First-principles data

At the PBE0-D3(BJ) level, the gas-phase reaction Bi(OtBu)3 + HF → BiF(OtBu)2 + tBuOH shows an absolute value of the TS imaginary frequency of 214 1/cm, a r‡(F···H), breaking of 1.215 angstrom, a r‡(Bi···O), breaking of 2.243 angstrom, a d(O-H) of the forming bond in the transition state of 1.130 angstrom and a d(Bi-F) of the forming bond in the transition state of 2.541 angstrom.
According to PBE0-D3(BJ), the gas-phase reaction Hf(OMe)3(OtBu) → Hf(OH)(OMe)3 + Me2C=CH2 has an absolute value of the TS imaginary frequency of 1526 1/cm, a r‡(C···H), breaking of 1.252 angstrom, a r‡(O···C), breaking of 2.160 angstrom and a d(O-H) of the forming bond in the transition state of 1.423 angstrom.
According to PBE0-D3(BJ), the gas-phase reaction Si(OtBu)4 → Si(OH)(OtBu)3 + Me2C=CH2 has an absolute value of the TS imaginary frequency of 1362 1/cm, a r‡(C···H), breaking of 1.245 angstrom, a r‡(O···C), breaking of 2.216 angstrom and a d(O-H) of the forming bond in the transition state of 1.430 angstrom.
At the PBE0-D3(BJ) level, the gas-phase reaction Al(CH3)Cl2 → AlCl + CH3Cl shows a transition-state imaginary frequency, given as a positive number of 766 1/cm, a d(Al–Cl) at the transition state for the bond being cleaved of 2.302 angstrom, a d(Al–C) at the transition state for the bond being cleaved of 2.714 angstrom and a C–Cl distance in the transition state, forming bond of 2.255 angstrom.
According to PBE0-D3(BJ), the gas-phase reaction BH2Br → BBr + H2 has a transition-state imaginary frequency, given as a positive number of 1133 1/cm, a shortest B-H distance in the transition state (breaking bond) of 1.279 Å, a longest B-H distance in the transition state (breaking bond) of 1.542 Å and a H–H separation in the transition state for the incipient bond of 0.971 angstrom.
At the PBE0-D3(BJ) level, the gas-phase reaction Hf(NHMe)4 → HfH(NHMe)3 + HN=CH2 shows an absolute value of the TS imaginary frequency of 74 1/cm, a r‡(C···H), breaking of 2.122 angstrom, a r‡(Hf···N), breaking of 2.485 angstrom and a d(Hf-H) of the forming bond in the transition state of 1.921 angstrom.
According to PBE0-D3(BJ), the gas-phase reaction NbCl5 + H2 → NbHCl4 + HCl has an absolute value of the TS imaginary frequency of 290 1/cm, a breaking H-H bond length in the transition state of 1.062 angstrom, a r‡(Nb···Cl), breaking of 2.742 angstrom, a d(Cl-H) of the forming bond in the transition state of 1.475 angstrom and a d(Nb-H) of the forming bond in the transition state of 1.832 angstrom.
At the PBE0-D3(BJ) level, the gas-phase reaction SiH3(vinyl) → SiH4 + C2H2 shows an absolute value of the TS imaginary frequency of 892 1/cm, a r‡(C···H), breaking of 1.432 angstrom, a r‡(Si···C), breaking of 2.425 angstrom and a d(Si-H) of the forming bond in the transition state of 1.583 angstrom.
At the PBE0-D3(BJ) level, the gas-phase reaction ZnBr2 + H2S → ZnBr(SH) + HBr shows an absolute value of the TS imaginary frequency of 161 1/cm, a r‡(S···H), breaking of 1.886 angstrom, a r‡(Zn···Br), breaking of 2.682 angstrom, a d(Br-H) of the forming bond in the transition state of 1.566 angstrom and a d(Zn-S) of the forming bond in the transition state of 2.242 angstrom.
According to PBE0-D3(BJ), the gas-phase reaction Ti(C5Me5)(OiPr)3 → Ti(C5Me5)(OH)(OiPr)2 + propene has an absolute value of the TS imaginary frequency of 1610 1/cm, a r‡(C···H), breaking of 1.286 angstrom, a r‡(O···C), breaking of 2.089 angstrom and a d(O-H) of the forming bond in the transition state of 1.374 angstrom.
According to PBE0-D3(BJ), the gas-phase reaction W(OiPr)6 → W(OH)(OiPr)5 + propene has an absolute value of the TS imaginary frequency of 876 1/cm, a r‡(C···H), breaking of 1.194 angstrom, a r‡(O···C), breaking of 2.367 angstrom and a d(O-H) of the forming bond in the transition state of 1.621 angstrom.